MACE-MPA-0 (machine-learned potential) predicts that Hf$_2$Ir$_3$Ni$_3$ [Pmmm, no. 47] has a Hill-averaged shear modulus G$_H$ of 115.2 GPa, a VRH-averaged elastic modulus E of 294.4 GPa, an isotropic Poisson ratio (VRH) of 0.278, an aggregate compressional wave velocity V$_P$ of 4.848 km/s, a polycrystalline shear wave velocity of 2.691 km/s and a θ$_D$^el of 366.1 K.